Within GFN1-xTB (tight binding), GaIn₃N₄ [P3m1] (+3.6% equibiaxial strain in (10-10)) is found to have an E_strain of 17.87 meV/atom and a mean in-plane stress (negative in compression) of 4.765 GPa.
A sheet of TiSe2 (-0.5% biaxial strain in its plane) was studied in revPBE, where its mean density of states in a window of roughly ±0.2 eV centred on EF equals 0.249 states/eV per atom, its E_strain equals 0.528 meV/atom and its average in-plane stress (tensile positive) equals -0.421 N/m.
Within PBEsol, Ge₅Si [Imm2] (+0.5% equibiaxial strain in (001)) (remark: doubtful: the gap is so narrow that the bands may be inverted) is found to have an average electron effective mass of 0.11 m0.
Within SevenNet-l3i5 (machine-learned potential), RbO₃ [I4/mcm] is found to have a C44 of 5.75 GPa, a polycrystalline Poisson's ratio ν (Hill average) of 0.284, a longitudinal wave speed cL in a polycrystal of 2.882 km s⁻¹, a vt (polycrystal) of 1.584 km s⁻¹ and a θD^el of 193.7 K.
Within PBE, Al₂GaSb₃ [Cm] (Cm ordered phase) is found to have an atomic volume of 30.2 Å³/atom.
CaCu5-type Co₅Y (-1% equibiaxial strain in (10-10)) was studied in PBE, where its calculated VBM–CBM gap equals 0.00 eV.
Within WC, GaCo₃N [Pm-3m] is found to have a formation energy of -0.21 eV atom⁻¹.
A two-dimensional (2D) nanosheet of AsGaSe₂Te (+3% in-plane biaxial strain) was studied in PBEsol, where its E_strain equals 12.52 meV/atom and its average in-plane stress (tensile positive) equals 2.716 N/m.